First-principles data

compound & space group & theory & remark & ΔH$_{mix}$ relative to Pd$_{4}$Cu$_{3}$Sn$_{2}$ (C2/m) and Pd$_{4}$Cu$_{3}$In$_{2}$ (C2/m) [meV per atom] \\
\hline
Pd$_{4}$Cu$_{3}$InSn & Cm & mBEEF & doubtful: it includes the strain energy of another functional's geometry & -1.819 \\